Calculated properties

Pb4Cr in Im-3m by AM05 (remark: not the ground state) => density of states within about 0.2 eV of the Fermi energy 0.631 states/eV per atom, spin polarization near the Fermi level 51.77 %, maximum atom-resolved spin moment 3.180 μ_B
AuVNb2 in Ama2 by r2SCAN => density of states within about 0.2 eV of the Fermi energy 0.923 states/eV per atom, spin polarization near the Fermi level 32.92 %, maximum atom-resolved spin moment 1.367 μ_B
AgZrMg in P4/nmm by r2SCAN => density of states within about 0.2 eV of the Fermi energy 0.339 states/eV per atom, intraband plasma frequency ωp (isotropic average) 4.817 eV, in-plane Drude plasma frequency 5.105 eV, intraband plasma frequency ωp (E ∥ c) 4.183 eV, bulk resistivity × MFP, directional mean 16.36 10⁻¹⁶ Ω m², basal-plane ρλ 15.16 10⁻¹⁶ Ω m²
LuO3 in Cmcm, +2% biaxial strain in the (001) plane, other dimensions held by PBEsol => density of states within about 0.2 eV of the Fermi energy 1.134 states/eV per atom, strain energy 5.456 meV/atom, direction-averaged in-plane stress σip (positive for tension) 3.747 GPa